Simulation summary

- YW4B [Pmmn, #59], compare: mixture: BEEF-vdW against the same mixture relaxed again energy in BEEF-vdW above the mixture of its competing phases 36 meV per atom
- GeIr2O6 [P2_1/c, #14], compare: mixture: BEEF-vdW against the same mixture relaxed again energy in BEEF-vdW above the mixture of its competing phases 9 meV per atom
- W4B [Cmcm, #63], compare: mixture: BEEF-vdW against the same mixture relaxed again energy in BEEF-vdW above the mixture of its competing phases 22 meV per atom